First-principles data

r2SCAN+rVV10 run on a-Si₃N₄ with 4.3 NH₂/nm² and 4.3 NH/nm², dicarbonyl(methylcyclopentadienyl)(nitrosyl)molybdenum adsorbed, surface cell area 1.16 nm² (remark: one patch of a glass that a learned potential made; the slab has a lower form) finished: shortest adsorbate–surface Mo–H distance (Mo of the adsorbate, H of the surface) = 3.07 Å, q_Bader of the adsorbed molecule = -0.04 e